According to r2SCAN+rVV10, TiO2 in the rutile structure ((101) film strained 50% of the way to the lattice of RuO2, space group P21/c, the ideal rutile cell's axes) (remark: this method missed its lab check; r2SCAN+rVV10 missed a lab check of how strain shifts anatase's soft mode; undoped rutile TiO2 comes out much too soft) has a soft-mode frequency along a of 113 cm-1, a soft-mode frequency along b of 131 cm-1, a soft-mode frequency along c of 113 cm-1, a soft-mode share of the ionic permittivity along a of 0.65, a soft-mode share of the ionic permittivity along b of 0.96 and a soft-mode share of the ionic permittivity along c of 0.46.
According to DFT-LDA, BaTiO3 with the perovskite structure (epitaxial (001) film, 0% in-plane biaxial strain, R3m symmetry, axes a_pc ≤ b_pc) (remark: the same calculation in r2SCAN+rVV10 missed its lab check; the cell is polar, so this may be a frozen ferroelectric's response; r2SCAN+rVV10 missed a lab check of how strain shifts anatase's soft mode) has a soft-mode frequency along a of 157 cm-1, a soft-mode frequency along b of 157 cm-1, a soft-mode frequency along c of 157 cm-1, a soft-mode share of the ionic permittivity along a of 0.57, a soft-mode share of the ionic permittivity along b of 0.57 and a soft-mode share of the ionic permittivity along c of 0.77.
At the DFT-LDA level, Ga/F co-doped SrTiO3 perovskite (1 Ga replacing Ti and 1 F replacing O per 8 f.u.) (lowest-energy configuration found, zero stress, space group Pm, pseudocubic axes with a ≤ b ≤ c) (remark: the same calculation in r2SCAN+rVV10 missed its lab check; the cell is polar, so this may be a frozen ferroelectric's response; omits the quantum motion that keeps real SrTiO3 non-polar) shows a soft-mode frequency along a of 103 cm-1, a soft-mode frequency along b of 95 cm-1, a soft-mode frequency along c of 104 cm-1, a soft-mode share of the ionic permittivity along a of 0.44, a soft-mode share of the ionic permittivity along b of 0.60 and a soft-mode share of the ionic permittivity along c of 0.15.
According to r2SCAN+rVV10, Ge-substituted rutile TiO2 (1 Ge_Ti per 8-f.u. cell) (coherent (101) epitaxy on SnO2, film symmetry P1, in the basis of the undistorted rutile cell) (remark: this method missed its lab check; the cell is polar, so this may be a frozen ferroelectric's response; r2SCAN+rVV10 missed a lab check of how strain shifts anatase's soft mode; undoped rutile TiO2 comes out much too soft) has a soft-mode frequency along a of 68 cm-1, a soft-mode frequency along b of 85 cm-1, a soft-mode frequency along c of 127 cm-1, a soft-mode share of the ionic permittivity along a of 0.22, a soft-mode share of the ionic permittivity along b of 0.26 and a soft-mode share of the ionic permittivity along c of 0.24.
At the DFT (PBEsol) level, rutile TiO2 codoped with 1 Y_Ti and 1 Ta_Ti per 16 f.u. (most stable configuration found, cell and ions fully relaxed, Cm symmetry, ideal rutile axes (a ≤ b)) (remark: the same calculation in r2SCAN+rVV10 missed its lab check; the rutile cell can't hold a distortion that may lower it; functionals disagree on how polar it is; undoped rutile TiO2 comes out much too soft) shows a soft-mode frequency along a of 39 cm-1, a soft-mode frequency along b of 39 cm-1, a soft-mode frequency along c of 68 cm-1, a soft-mode share of the ionic permittivity along a of 0.19, a soft-mode share of the ionic permittivity along b of 0.19 and a soft-mode share of the ionic permittivity along c of 0.25.
At the DFT-LDA level, rutile TiO2 with 1 Sc for Ti and 1 F for O in 16 formula units (lowest arrangement found, stress-free, space group Cm, the ideal rutile cell's axes a ≤ b) (remark: the same calculation in r2SCAN+rVV10 missed its lab check; functionals disagree on how polar it is; the cell is polar, so this may be a frozen ferroelectric's response; undoped rutile TiO2 comes out much too soft) shows a soft-mode frequency along a of 61 cm-1, a soft-mode frequency along b of 61 cm-1, a soft-mode frequency along c of 68 cm-1, a soft-mode share of the ionic permittivity along a of 0.29, a soft-mode share of the ionic permittivity along b of 0.29 and a soft-mode share of the ionic permittivity along c of 0.38.
According to DFT (PBEsol), RP-phase Sr3Ti2O7 (SG I4/mmm, stress = 0, ideal RP axes a ≤ b) (remark: the same calculation in r2SCAN+rVV10 missed its lab check) has a soft-mode frequency along a of 87 cm-1, a soft-mode frequency along b of 87 cm-1, a soft-mode frequency along c of 190 cm-1, a soft-mode share of the ionic permittivity along a of 0.30, a soft-mode share of the ionic permittivity along b of 0.30 and a soft-mode share of the ionic permittivity along c of 0.34.
At the r2SCAN+rVV10 level, perovskite LaScO3 (stress-free, space group Pnma, pseudocubic axes a ≤ b ≤ c) (remark: this method missed its lab check) shows a soft-mode frequency along a of 142 cm-1, a soft-mode frequency along b of 162 cm-1, a soft-mode frequency along c of 162 cm-1, a soft-mode share of the ionic permittivity along a of 0.59, a soft-mode share of the ionic permittivity along b of 0.29 and a soft-mode share of the ionic permittivity along c of 0.29.
At the DFT (PBEsol) level, Hf-substituted rutile TiO2 (1 Hf_Ti per 8-f.u. cell) (commensurately strained (110) film on RuO2, P1 structure, indexed on the ideal rutile cell with a ≤ b) (remark: the same calculation in r2SCAN+rVV10 missed its lab check; functionals disagree on how polar it is; for one orientation of the dopants; the cell is polar, so this may be a frozen ferroelectric's response; r2SCAN+rVV10 missed a lab check of how strain shifts anatase's soft mode; undoped rutile TiO2 comes out much too soft) shows a soft-mode frequency along a of 46 cm-1, a soft-mode frequency along b of 46 cm-1, a soft-mode frequency along c of 34 cm-1, a soft-mode share of the ionic permittivity along a of 0.25, a soft-mode share of the ionic permittivity along b of 0.48 and a soft-mode share of the ionic permittivity along c of 0.15.
According to DFT-LDA, Ruddlesden-Popper Sr4Ti3O10 with 1 Al for Ti and 1 Nb for Ti in 2 formula units (lowest arrangement found, stress-free, space group C2/m, the ideal Ruddlesden-Popper cell's axes a ≤ b) (remark: the same calculation in r2SCAN+rVV10 missed its lab check; its symmetry isn't settled) has a soft-mode frequency along a of 135 cm-1, a soft-mode frequency along b of 136 cm-1, a soft-mode frequency along c of 180 cm-1, a soft-mode share of the ionic permittivity along a of 0.60, a soft-mode share of the ionic permittivity along b of 0.64 and a soft-mode share of the ionic permittivity along c of 0.33.
At the r2SCAN+rVV10 level, perovskite-phase SrTiO3 with Ba occupying 7 of the Sr sites in 8 formula units (one quasi-random supercell, stress: none, space group: R3m, pseudocubic axes: a ≤ b ≤ c) (remark: this method missed its lab check; the cell is polar, so this may be a frozen ferroelectric's response; omits the quantum motion that keeps real SrTiO3 non-polar) shows a soft-mode frequency along a of 171 cm-1, a soft-mode frequency along b of 171 cm-1, a soft-mode frequency along c of 171 cm-1, a soft-mode share of the ionic permittivity along a of 0.13, a soft-mode share of the ionic permittivity along b of 0.13 and a soft-mode share of the ionic permittivity along c of 0.13.
According to r2SCAN+rVV10, perovskite SrTiO3 with 1 In for Ti and 1 interstitial H in 8 formula units (lowest arrangement found, stress-free, space group P1, pseudocubic axes a ≤ b ≤ c) (remark: this method missed its lab check; the cell is polar, so this may be a frozen ferroelectric's response; omits the quantum motion that keeps real SrTiO3 non-polar) has a soft-mode frequency along a of 124 cm-1, a soft-mode frequency along b of 87 cm-1, a soft-mode frequency along c of 271 cm-1, a soft-mode share of the ionic permittivity along a of 0.13, a soft-mode share of the ionic permittivity along b of 0.22 and a soft-mode share of the ionic permittivity along c of 0.27.
At the DFT (PBEsol) level, TiO2 in the anatase structure with Ti-site substitution of 1 Zr per 8 f.u. (film with 0% equibiaxial strain in the (101) plane, P-42m symmetry, axes labeled as in undistorted anatase) (remark: the same calculation in r2SCAN+rVV10 missed its lab check; r2SCAN+rVV10 missed a lab check of how strain shifts anatase's soft mode) shows a soft-mode frequency along a of 88 cm-1, a soft-mode frequency along b of 87 cm-1, a soft-mode frequency along c of 295 cm-1, a soft-mode share of the ionic permittivity along a of 0.36, a soft-mode share of the ionic permittivity along b of 0.36 and a soft-mode share of the ionic permittivity along c of 0.46.
According to r2SCAN+rVV10, Ruddlesden-Popper Sr2TiO4 ((001) film at 0% biaxial strain, space group I4/mmm, the ideal Ruddlesden-Popper cell's axes a ≤ b) (remark: this method missed its lab check; r2SCAN+rVV10 missed a lab check of how strain shifts anatase's soft mode) has a soft-mode frequency along a of 145 cm-1, a soft-mode frequency along b of 145 cm-1, a soft-mode frequency along c of 221 cm-1, a soft-mode share of the ionic permittivity along a of 0.76, a soft-mode share of the ionic permittivity along b of 0.76 and a soft-mode share of the ionic permittivity along c of 0.30.
At the r2SCAN+rVV10 level, rutile TiO2 codoped with 4 Sc_Ti and 4 Ta_Ti per 8 f.u. (most favorable arrangement found, cell and ions relaxed, space group P-421m, axes referred to ideal rutile, a ≤ b) (remark: this method missed its lab check; undoped rutile TiO2 comes out much too soft) shows a soft-mode frequency along a of 186 cm-1, a soft-mode frequency along b of 186 cm-1, a soft-mode frequency along c of 299 cm-1, a soft-mode share of the ionic permittivity along a of 0.24, a soft-mode share of the ionic permittivity along b of 0.24 and a soft-mode share of the ionic permittivity along c of 0.96.